{"compound": "Sr-site-substituted SrTiO3 in the perovskite structure (3 Ba per 8 f.u.)", "system": "one special quasirandom structure, stress-free", "method": "LDA", "remark": "not checked against measurements", "formation energy relative to 0.625 perovskite SrTiO3 + 0.375 perovskite BaTiO3 [meV per formula unit]": 15.8}